DFT results

[rVV10] C18H10Cl2O2S2 [P-1], -3.6% uniaxial strain along [100] (remark: without LO-TO splitting): highest Γ-point phonon frequency = 3132 cm⁻¹
[rVV10] CH4 [I-43m] (remark: without LO-TO splitting): highest Γ-point phonon frequency = 3064 cm⁻¹
[PET-OMAD-S (machine-learned potential)] Y3Rh2LiIn3 [P-62m] (remark: without LO-TO splitting): highest Γ-point phonon frequency = 439 cm⁻¹
[N12] LaSb2O4Cl [P4/mmm] (remark: without LO-TO splitting): highest Γ-point phonon frequency = 524 cm⁻¹
[MACE-MPA-0 (machine-learned potential)] Sc2Rh4CdAl [P4/mmm] (remark: without LO-TO splitting): highest Γ-point phonon frequency = 292 cm⁻¹
[MACE-MPA-0 (machine-learned potential)] HoGa2 [Fd-3m] (remark: without LO-TO splitting): highest Γ-point phonon frequency = 206 cm⁻¹
[PBEsol] UAl2 [Fd-3m] (remark: without LO-TO splitting): highest Γ-point phonon frequency = 450 cm⁻¹
[SevenNet-0 (machine-learned potential)] CaOF [C2/m] (remark: without LO-TO splitting): highest Γ-point phonon frequency = 751 cm⁻¹
[PBEsol] Hf3Cu2AgS8 [R-3m] (remark: without LO-TO splitting): highest Γ-point phonon frequency = 380 cm⁻¹
[r2SCAN+D4] C4Br2F6Te [C2/c] (remark: without LO-TO splitting): highest Γ-point phonon frequency = 1771 cm⁻¹
[r2SCAN+D3(BJ)] C8H12 [C2/c], at 6 GPa (remark: without LO-TO splitting): highest Γ-point phonon frequency = 3294 cm⁻¹
[PBEsol] Fe3RhSi4 [R3] (remark: without LO-TO splitting): highest Γ-point phonon frequency = 450 cm⁻¹
[HSE06] CuGa2Te4 [I-42m], initial structure Fmm2 (remark: without LO-TO splitting): highest Γ-point phonon frequency = 229 cm⁻¹
[HSE06] Lu2BiO2 [I4/mmm] (remark: without LO-TO splitting): highest Γ-point phonon frequency = 567 cm⁻¹
[rVV10] SnF4 [C2/c] (remark: without LO-TO splitting): highest Γ-point phonon frequency = 501 cm⁻¹
[HSE06] MoAgPt [Cmmm] (remark: without LO-TO splitting): highest Γ-point phonon frequency = 206 cm⁻¹
[MACE-MPA-0 (machine-learned potential)] Ti2Co4InAl [P4/mmm] (remark: without LO-TO splitting): highest Γ-point phonon frequency = 356 cm⁻¹
[rVV10] C5H4N2O2 [P2_1/m] (remark: without LO-TO splitting): highest Γ-point phonon frequency = 3166 cm⁻¹
[LDA] CsNa5As2 [Immm] (remark: without LO-TO splitting): highest Γ-point phonon frequency = 253 cm⁻¹
[PBEsol] Li4MnPd5 [P4/mmm] (remark: not the ground state; without LO-TO splitting): highest Γ-point phonon frequency = 454 cm⁻¹
[PBEsol] K2CdGeO4 [I-4] (remark: without LO-TO splitting): highest Γ-point phonon frequency = 720 cm⁻¹
[MACE-MPA-0 (machine-learned potential)] V7Fe [I4/mmm] (remark: without LO-TO splitting): highest Γ-point phonon frequency = 289 cm⁻¹
[PET-OMat-S (machine-learned potential)] Hg3Sn2S2Te3 [R3m] (remark: without LO-TO splitting): highest Γ-point phonon frequency = 141 cm⁻¹
[LDA] Cs3SF [Pm-3m] (remark: without LO-TO splitting): highest Γ-point phonon frequency = 242 cm⁻¹